DFT results

When one impact of a neutral 15 eV He atom on bare W(100) (incident along the normal, on a line that passes 1.81 Å from W at the top and 1.89 Å from W at the top, slab at 0 K, depths below the host's highest atom, negative above it) is calculated with r²SCAN molecular dynamics (remark: one trajectory, not a mean), the projectile KE after 301.3 fs is 0.22 eV.
We ran r²SCAN molecular dynamics on one impact of a neutral 4 eV Xe atom on bare (111) face of Pt (incident at 45° from the normal, on a line that passes 1.59 Å from Pt at the top and 1.69 Å from Pt at the top, slab at 0 K, depths below the host's highest atom, negative above it) (remark: one trajectory, not a mean) and found that its projectile KE after 143.3 fs is 2.13 eV, its projectile KE after 173.3 fs is 1.98 eV, its projectile KE after 245.3 fs is 2.39 eV, its projectile KE after 281.3 fs is 2.46 eV, its projectile KE after 317.3 fs is 2.46 eV and its projectile KE after 389.3 fs is 2.40 eV.
We ran r²SCAN molecular dynamics on one impact of a neutral 35 eV Ar atom on Si(100)-(2×1) with Cl-saturated dimers (1 Cl on each dimer Si) (incident along the normal, aimed at a point 0.1 Å from the highest Si atom, on a line that passes 0.75 Å from Cl 1.9 Å above the top and 0.10 Å from Si at the top, slab at 0 K, depths below the host's highest atom, negative above it) (remark: one trajectory, not a mean) and found that its projectile KE after 31.4 fs is 9.83 eV, its projectile KE after 41.3 fs is 6.41 eV, its projectile KE after 83.2 fs is 1.11 eV, its projectile KE after 155.2 fs is 0.35 eV, its projectile KE after 215.2 fs is 1.13 eV and its projectile KE after 269 fs is 1.33 eV.
We ran r²SCAN molecular dynamics on one impact of a neutral 50 eV Ar atom on fluorinated m-HfO2(-111) (18.3 F/nm²) (incident along the normal, on a line that passes 1.14 Å from F 1.0 Å above the top and 1.30 Å from Hf 0.5 Å below the top, slab at 0 K, depths below the host's highest atom, negative above it) (remark: one trajectory, not a mean) and found that its projectile KE after 27.4 fs is 19.49 eV, its projectile KE after 28.3 fs is 18.19 eV, its projectile KE after 45.5 fs is 4.03 eV, its projectile KE after 114.2 fs is 0.72 eV, its projectile KE after 239.1 fs is 0.13 eV and its projectile KE after 323.1 fs is 0.14 eV.